At the B3LYP-D4/C-PCM level, the second transition state of H3PO4-aided water attack on the silicon nitride model cluster Si(NH2)2F-NHSiH3 in aqueous solution (Si–N cleavage pathway) (3 further explicit waters, etchant at 1 mol/L, associative path; at this point: 2 H transfers) shows a r(Si–N_leaving) of 1.718 Å and an absolute value of the imaginary frequency of 382 cm^-1.
According to B3LYP-D4/C-PCM, the 2nd Si-N hydrolysis intermediate (Si nitride model cluster: SiH(OH)2-NHSiH3, assisting species: H3PO4, solvent: water) (3 further explicit waters, etchant at 1 mol/L, associative path; at this point: adduct) has a r(Si–N_leaving) of 2.076 Å.
According to B3LYP-D4/C-PCM, the fifth intermediate in the aqueous cleavage of the Si-N bond of Si(NHSiH3)2F-NHSiH3 (a cluster model of silicon nitride) by HF with HCl (3 further explicit waters, etchant at 1 mol/L, its parts already together, associative path; at this point: adduct) has a r(Si–N_leaving) of 1.954 Å, an interatomic distance between Si and O in the new bond of 1.716 Å and a new bond–leaving group bond angle of 91 deg.
At the B3LYP-D4/C-PCM level, the second transition state in the aqueous cleavage of the Si-N bond of Si(NH2)3-N(SiH3)2 (a cluster model of silicon nitride) by OH⁻ with N(CH3)4⁺ (3 further explicit waters, etchant at 1 mol/L, its parts already together, associative path; at this point: Si-N breaks and H transfer) shows a r(Si–N_leaving) of 2.487 Å and an absolute value of the imaginary frequency of 151 cm^-1.
According to B3LYP-D4/C-PCM, the first transition state in the aqueous cleavage of the Si-N bond of Si(NHSiH3)F2-NHSiH3 (a cluster model of silicon nitride) by water (3 further explicit waters, in pure water, associative path; at this point: Si-O forms) has a r(Si–N_leaving) of 1.700 Å, an absolute value of the imaginary frequency of 83 cm^-1, an internuclear distance of the nascent Si–O bond of 2.439 Å and a bond angle between the attacking and departing groups of 81 deg.
According to B3LYP-D4/C-PCM, transition state 1 of the aqueous Si(NH2)2F-NHSiH3 + H3PO4 reaction (Si-N cleavage, silicon nitride cluster model) (6 further explicit waters, etchant at 1 mol/L, associative path; at this point: Si-O forms) has a r(Si–N_leaving) of 1.690 Å, an absolute value of the imaginary frequency of 58 cm^-1, an internuclear distance of the nascent Si–O bond of 2.912 Å and a bond angle between the attacking and departing groups of 77 deg.
At the B3LYP-D4/C-PCM level, the third transition state in the aqueous cleavage of the Si-N bond of Si(NH2)3-NHCH3 (a cluster model of SiCN) by acid hydrolysis with H3O⁺ (3 further explicit waters, etchant at 1 mol/L, associative path; at this point: Si-N breaks) shows a r(Si–N_leaving) of 2.878 Å and an absolute value of the imaginary frequency of 66 cm^-1.
According to B3LYP-D4/C-PCM, the second transition state in the aqueous cleavage of the Si-N bond of SiF3-N(SiH3)2 (a cluster model of silicon nitride) by HF with acetic acid (3 further explicit waters, etchant at 1 mol/L, its parts already together, associative path; at this point: H transfer) has a r(Si–N_leaving) of 1.809 Å and an absolute value of the imaginary frequency of 1010 cm^-1.